Simulation summary

Task: estimate the r2SCAN result for NaCaLuH6 [P-6] (-0.5% equibiaxial strain in (0001)).
Answer: energy difference ΔE with respect to the unstrained lattice 0.199 meV/atom and ⟨σ∥⟩ (tension positive) -0.600 GPa

Task: estimate the r2SCAN result for zinc-blende AlAs [F-43m] (+1.2% shear strain between [001] and [110]).
Answer: energy difference ΔE with respect to the unstrained lattice 0.601 meV/atom and shear stress 0.703 GPa

Task: estimate the rigid-ion Morse (force field) result for BaZnO2 [P3121] (-2.4% uniaxial strain along [0001]).
Answer: energy difference ΔE with respect to the unstrained lattice 1.789 meV/atom and tension-positive uniaxial stress -1.379 GPa

Q: What does PET-OMAD-S (machine-learned potential) give for Ag4Zn2Si2Se3S5 [P1] (uniaxial strain ε = +1.5% along [100])?
A: The energy difference ΔE with respect to the unstrained lattice is 1.260 meV/atom and the tension-positive uniaxial stress is 1.262 GPa.

Task: estimate the r²SCAN+D3(BJ) result for vacancy-ordered double perovskite rubidium hexachlorostannate (uniaxial strain ε = -2% along [001]).
Answer: energy difference ΔE with respect to the unstrained lattice 0.591 meV/atom and tension-positive uniaxial stress -0.317 GPa

Task: estimate the PET-MAD-S 1.6 (machine-learned potential) result for vanadium diphosphide (VP2) [C2/m] (uniaxial strain ε = -0.8% along [001]).
Answer: energy difference ΔE with respect to the unstrained lattice 0.776 meV/atom and tension-positive uniaxial stress -2.307 GPa

Q: What does HSE06 give for MnGaGe [P4/nmm] (-3.6% biaxial strain in the (100) plane) (remark: doubtful)?
A: The energy difference ΔE with respect to the unstrained lattice is 28.38 meV/atom and the ⟨σ∥⟩ (tension positive) is -7.683 GPa.

Task: estimate the HSE06 result for Ag3SbO4 [P-43n] (uniaxial strain ε = +2% along [110]).
Answer: energy difference ΔE with respect to the unstrained lattice 0.316 meV/atom and tension-positive uniaxial stress 0.427 GPa

Q: What does r2SCAN give for cadmium diarsenide (CdAs2) [I4_122] (uniaxial strain ε = -0.75% along [110])?
A: The energy difference ΔE with respect to the unstrained lattice is 0.302 meV/atom and the tension-positive uniaxial stress is -0.511 GPa.

Task: estimate the r²SCAN+D3(BJ)-ATM result for wurtzite gallium(III) phosphide (+0.75% equibiaxial strain in (10-10)).
Answer: energy difference ΔE with respect to the unstrained lattice 1.398 meV/atom and ⟨σ∥⟩ (tension positive) 1.473 GPa

Q: What does EAM (force field) give for Ta3Pd2 [I4/mmm] (-2% equibiaxial strain in (001))?
A: The energy difference ΔE with respect to the unstrained lattice is 4.860 meV/atom and the ⟨σ∥⟩ (tension positive) is -2.172 GPa.

Task: estimate the PBEsol+D3(BJ) result for aluminum nitride (AlN) (uniaxial strain ε = -1% along [0001]).
Answer: energy difference ΔE with respect to the unstrained lattice 1.080 meV/atom and tension-positive uniaxial stress -2.943 GPa

Task: estimate the PBEsol result for LiNbO3-type zinc metatitanate (uniaxial strain ε = -1.6% along [1-100]).
Answer: energy difference ΔE with respect to the unstrained lattice 1.871 meV/atom and tension-positive uniaxial stress -3.700 GPa

Task: estimate the LDA result for K2BeGeTe4 [I-4] (+3% equibiaxial strain in (001)).
Answer: energy difference ΔE with respect to the unstrained lattice 8.438 meV/atom and ⟨σ∥⟩ (tension positive) 1.440 GPa

Q: What does PBEsol give for LaInTe2 [R3m] (uniaxial strain ε = -1% along [11-20])?
A: The energy difference ΔE with respect to the unstrained lattice is 0.313 meV/atom and the tension-positive uniaxial stress is -0.283 GPa.

Task: estimate the r2SCAN result for AlB2P3 [P3m1] (uniaxial strain ε = -1.5% along [0001]).
Answer: energy difference ΔE with respect to the unstrained lattice 3.424 meV/atom and tension-positive uniaxial stress -4.969 GPa

Task: estimate the PBEsol result for magnesium telluride (MgTe) [F-43m] (-1% equibiaxial strain in (111)).
Answer: energy difference ΔE with respect to the unstrained lattice 1.298 meV/atom and ⟨σ∥⟩ (tension positive) -0.625 GPa

Q: What does SevenNet-l3i5 (machine-learned potential) give for Ti2FeIr2PdAl2 [P-4m2] (-2% equibiaxial strain in (001))?
A: The energy difference ΔE with respect to the unstrained lattice is 1.818 meV/atom and the ⟨σ∥⟩ (tension positive) is -0.825 GPa.

Q: What does PET-OMat-S+D3(BJ) (machine-learned potential) give for RuAsP [Pmn2_1] (ε_biax = +3% in the (001) plane, all other strains zero)?
A: The energy difference ΔE with respect to the unstrained lattice is 33.66 meV/atom and the ⟨σ∥⟩ (tension positive) is 10.86 GPa.

Q: What does PET-MAD-S 1.6 (machine-learned potential) give for CaLaIn4 [Imm2] (uniaxial strain ε = -3% along [100])?
A: The energy difference ΔE with respect to the unstrained lattice is 6.352 meV/atom and the tension-positive uniaxial stress is -2.521 GPa.

Task: estimate the r2SCAN result for Cu2CdSiSTe2Se [Cm] (+1.2% shear strain between [100] and [010]).
Answer: energy difference ΔE with respect to the unstrained lattice 0.173 meV/atom and shear stress 0.191 GPa

Q: What does optB86b-vdW give for BeH2 [I-42d] (-3.6% uniaxial strain along [100])?
A: The energy difference ΔE with respect to the unstrained lattice is 2.188 meV/atom and the tension-positive uniaxial stress is -2.140 GPa.

Q: What does GFN1-xTB (tight binding) give for B2NP [Pmc2_1] (+3.6% equibiaxial strain in (001))?
A: The energy difference ΔE with respect to the unstrained lattice is 39.25 meV/atom and the ⟨σ∥⟩ (tension positive) is 18.36 GPa.

Task: estimate the r2SCAN result for Al3PAs2 [P63mc] (-2% uniaxial strain along [1-100]).
Answer: energy difference ΔE with respect to the unstrained lattice 3.490 meV/atom and tension-positive uniaxial stress -2.513 GPa

Q: What does r2SCAN give for InGaAl2P2Sb2 [P2] (ε_biax = +2.4% in the (001) plane, all other strains zero)?
A: The energy difference ΔE with respect to the unstrained lattice is 12.86 meV/atom and the ⟨σ∥⟩ (tension positive) is 3.148 GPa.

Task: estimate the r2SCAN result for BaBi2Al2O7 [R32] (ε_biax = +1.5% in the (0001) plane, all other strains zero).
Answer: energy difference ΔE with respect to the unstrained lattice 3.982 meV/atom and ⟨σ∥⟩ (tension positive) 2.340 GPa

Task: estimate the LDA result for CdHg3O4 [Pm] (+1% equibiaxial strain in (010)).
Answer: energy difference ΔE with respect to the unstrained lattice 1.335 meV/atom and ⟨σ∥⟩ (tension positive) 1.393 GPa

Q: What does PBEsol give for ScIn2AlN4 [R-3m] (+3.6% equibiaxial strain in (0001))?
A: The energy difference ΔE with respect to the unstrained lattice is 37.88 meV/atom and the ⟨σ∥⟩ (tension positive) is 14.52 GPa.

Task: estimate the r2SCAN result for Mg6SSe2Te3 [Pm] (ε_biax = +2.4% in the (100) plane, all other strains zero).
Answer: energy difference ΔE with respect to the unstrained lattice 10.08 meV/atom and ⟨σ∥⟩ (tension positive) 2.205 GPa

Task: estimate the PBEsol result for Ga5Al3Sb4As4 [Amm2] (uniaxial strain ε = -1.5% along [100]).
Answer: energy difference ΔE with respect to the unstrained lattice 1.731 meV/atom and tension-positive uniaxial stress -1.452 GPa

Q: What does PET-OMAD-S (machine-learned potential) give for MgZnIn4O8 [F-43m] (uniaxial strain ε = -0.75% along [111])?
A: The energy difference ΔE with respect to the unstrained lattice is 0.402 meV/atom and the tension-positive uniaxial stress is -1.311 GPa.

Task: estimate the PBEsol result for CdInGaSe2Te2 [C2] (uniaxial strain ε = -2.4% along [001]).
Answer: energy difference ΔE with respect to the unstrained lattice 1.513 meV/atom and tension-positive uniaxial stress -0.652 GPa